CuTbTe2 (P3m1, trigonal)
functional: the free ion's multiplets
free-ion μ_eff of the f ion at 300 K: 9.7 μ_B